Simulation summary

## calcium–yttrium neutral-atom pair in isolation, lowest electronic state found, unrestricted calculation
scalar-relativistic MP2 results
remark: unlike r2SCAN's
net number of unpaired spins (0.7 Å apart): 1
net number of unpaired spins (0.8 Å apart): 1
net number of unpaired spins (2 Å apart): 1
net number of unpaired spins (2.6 Å apart): 3
net number of unpaired spins (2.8 Å apart): 3

## the aqueous half-reaction [Sn(C2O4)(OH)2(H2O)2] + 2 H⁺ + 2 e⁻ ⇌ [Sn(C2O4)(H2O)2] + 2 H2O, ligand, in any protonation state: oxalate
ωB97M-V/C-PCM//B3LYP-D4 with no outer waters results
remark: the same calculation in ωB97M-V/SMD missed its lab check
standard reduction potential vs SHE: 0.39 V

## half-Heusler MgPtSb [#216], (111)-oriented single crystal, current in the (111) plane at 90° to [10-1], completely diffuse boundary scattering at the surfaces
r2SCAN + a Boltzmann size-effect model results
remark: not checked against measurements; its bulk resistivity comes from a calculation that missed its lab check
thin-film resistivity at 295 K (5 nm thick): 24.2 μΩ cm
thin-film resistivity at 295 K (10 nm thick): 17.7 μΩ cm
thin-film resistivity at 295 K (20 nm thick): 14.4 μΩ cm

## an isolated pair of neutral Sn and Bi atoms, lowest electronic state found, the interaction energy over the bare nuclei's repulsion
scalar-relativistic r2SCAN results
remark: not checked against measurements
screening function (0.4 Å apart): 0.0600
screening function (0.45 Å apart): 0.0475
screening function (0.5 Å apart): 0.0384
screening function (0.6 Å apart): 0.0261
screening function (0.7 Å apart): 0.0177
screening function (0.8 Å apart): 0.0123